When an atomically thin sheet of Br2SeSr2 (space group R-3m) (1 layer thick) is calculated with rVV10, the cleavage energy is 0.22 J/m².
We ran DFT-PBEsol on Nb2CoAl3 (space group P63/mmc) and found that its volume is 14.5 Å³ per atom.
When a neutral interstitial hydrogen atom in antifluorite Na2Se (24-site supercell) is calculated with DFT-PBEsol (remark: doubtful), the calculated widest gap near the Fermi level is 0.712 eV.
We ran DFT-r2SCAN on the (110) facet of Heusler GaPd2Sc (20.0 Å thick film) and found that its work function is 3.97 eV.
When the (101) facet of AgY3Zn2 (space group P4/mmm) (10.1 Å thick film) is calculated with HISS, the density of states within about 0.2 eV of the Fermi level is 0.677 states/eV per atom.
We ran DFT-HSE06 on a cobalt dopant on a magnesium site in EuH6Mg2 (space group P4/mmm) (1 of 8 replaced) and found that its calculated gap between filled and empty levels is 0.000 eV, its net spin moment of the cell is 29 μB and its largest spin moment on one atom is 6.683 μB.
When the (100) facet of Ir4Ru (space group I4/m) (6.0 Å thick film) is calculated with DFT-PBEsol, the density of states within about 0.2 eV of the Fermi level is 1.405 states/eV per atom.
We ran PBEsol+DMFT on AlCuMnPt (space group F-43m) and found that its calculated band gap is 0.00 eV.
When BiCa3NSbSc (space group C2/c) is calculated with PET-OMat-S (machine-learned potential), the shear modulus (Hill average) is 33.30 GPa, the Young's modulus (Hill average) is 82.69 GPa, the highest zone-centre vibration of the computed cell is 468.2 cm⁻¹, the energy of mixing from Ca3ScNSb2 and Ca3ScNBi2 in the Immm structure is 1.588 meV/atom, the Poisson's ratio (Hill average) is 0.241 and the longitudinal speed of sound in a polycrystal is 4.496 km/s.
We ran DFT-PBEsol on Al4Au8Ba3Sn4Sr (space group I4mm) (remark: doubtful) and found that its density of states within about 0.4 eV of the Fermi level is 0.458 states/eV per atom.
When a (010)-oriented film of Ni2SnY2 (around 11 angstroms thick, outermost nickel swapped out for platinum) is calculated with AM05, the density of states within about 0.2 eV of the Fermi level is 0.689 states/eV per atom.
When Cl4Fe (space group Cmmm) is calculated with rVV10, the largest spin moment on one atom is 1.661 μB.
When AsAuN2V4 (space group P-6m2) is calculated with DFT-PBEsol, the formation energy is -0.82 eV per atom.
When a neutral arsenic vacancy (site 6 of 7) in Al4As7Ga3 (space group Cm) (28-site supercell) is calculated with SCAN+rVV10 (remark: doubtful), the net spin moment of the cell is 0.481 μB and the largest spin moment on one atom is 0.054 μB.
When the (110) surface of K3Sb2 (space group C2/c) (6.4 Å film) is calculated with DFT-HSE06, the ionization energy is 1.83 eV.
We ran PBEsol+SOC on Cr3Pt3Au2 (space group Cmmm) (remark: not the ground state) and found that its density of states within about 0.4 eV of the Fermi level is 1.032 states/eV per atom, its largest spin moment on one atom is 3.217 μB and its largest orbital moment on one atom, in size is 0.096 μB.
When a neutral Zn-on-La antisite in La2RuZn3 (space group R-3m) (24-atom cell, from the pure elements) is calculated with LAK (remark: doubtful: it includes the strain energy of another functional's geometry), the formation energy is 0.09 eV.
When a zirconium dopant on a hafnium site (site 2 of 4) in Hf4S3Se4Te (space group P3m1) (dopant: Zr, 25%) is calculated with r2SCAN+D3(BJ), the density of states within about 0.4 eV of the Fermi level is 0.188 states/eV per atom.
We ran DFT-HSE06 on the (100) facet of MgPd8 (space group I4/mmm) (8.2 Å thick film) and found that its density of states within about 0.2 eV of the Fermi level is 0.772 states/eV per atom.
When an atomically thin sheet of SnTe2Zn (space group P6_3mc) (1 layer thick) is calculated with HISS, the calculated band gap is 1.70 eV.
When AlGa5Ti4Zn2 (space group Cm) is calculated with DFT-HSE06, the density of states within about 0.4 eV of the Fermi level is 0.311 states/eV per atom and the energy of mixing from Ti2ZnAl3 and Ti2ZnGa3 in the Cmmm structure is -2.716 meV/atom.
We ran DFT-PBEsol on a (010)-oriented film of Ag5Cu (~8 Å thick ({11-20} of the parent hexagonal lattice), outermost Ag replaced by Zn) and found that its mean distance to the nearest neighbour is 2.583 Å, its height between the outermost atoms is 6.736 Å and its distance from a replaced site to the nearest atom of the rest of the film is 2.504 Å.
We ran DFT (LDA) on the (100) facet of MoV (space group Pmmn) (9.2 Å thick film) and found that its calculated band gap is 0.00 eV.
We ran DFT-HSE06 on the (001) facet of HfMn4P2 (space group P4_2/mnm) (9.0 Å thick film) (remark: doubtful: it includes the strain energy of another functional's geometry) and found that its surface energy is 2.92 J/m².
We ran DFT-HSE06 on a nitrogen dopant on a sulfur site (4-fold site) in S4V3 (space group P6_3/m) (1 of 16 replaced) and found that its density of states within about 0.4 eV of the Fermi level is 0.214 states/eV per atom.
We ran DFT-r2SCAN on In4V (space group Im-3m) and found that its volume is 25.3 Å³ per atom.
When the (110) facet of MoSi6TaW (space group I4mm) (4.5 Å thick film) is calculated with rev-vdW-DF2 (remark: doubtful: it includes the strain energy of another functional's geometry), the surface energy is 2.41 J/m².
We ran DFT-r2SCAN on Ba2Ga3Si (space group P-6m2) and found that its lattice constant a is 4.329 Å, its lattice constant c is 10.29 Å, its density is 5.089 g/cm³, its mean distance to the nearest neighbour is 2.858 Å and its shortest distance between two atoms is 2.499 Å.
When GeTe2Y3 (space group Immm) is calculated with DFT-r2SCAN, the lattice constant a is 4.276 Å, the lattice constant b is 6.057 Å and the lattice constant c is 13.09 Å.
We ran PET-OMAD-S (machine-learned potential) on Ga substituting for Sn in Pd2CuSn (space group P4/mmm) (1 in 8) and found that its substitution energy is -0.32 eV.
When an atomically thin sheet of Ga2Mn2Se5 is calculated with DFT-PBEsol (remark: not the ground state), the work function is 3.98 eV.
We ran HSE06+D3(BJ) on a neutral sulfur interstitial in Ga3InS4 (space group R3m) (32-site supercell) and found that its calculated widest gap near the Fermi level is 1.866 eV and its calculated gap between filled and empty levels is 1.866 eV.